Computed values

- a-InGaZnO4, O atom (neighbours Ga at 1.84 Å (which has 4 O), Zn at 1.88 Å (4 O), In at 2.16 Å (6 O); 2.37 Å from the defect) at interstitial H (charge 0; as H on metal; nearest metals Zn at 2.0 Å, Ga at 2.3 Å, Ga at 2.5 Å, Zn at 2.6 Å and Zn at 2.7 Å): DFT (r2SCAN) (remark: a learned potential made the glass; the structure isn't a minimum in HSE06; this form is never the stable one in HSE06) isotropic hyperfine interaction constant of the ¹⁷O nucleus -31.8 MHz, ¹⁷O hyperfine coupling Axx (smallest-magnitude principal value) -12.2 MHz, ¹⁷O hyperfine tensor eigenvalue of second-largest magnitude -12.6 MHz, ¹⁷O hyperfine tensor eigenvalue of greatest magnitude -70.7 MHz